First-principles data

A native Se interstitial (Seᵢ) in InAsSe₃ [Cmc2₁] (under the most favorable growth conditions for the defect) was studied in r2SCAN+rVV10 with HSE06 band edges, where its formation energy with Fermi level in mid gap equals 1.19 eV.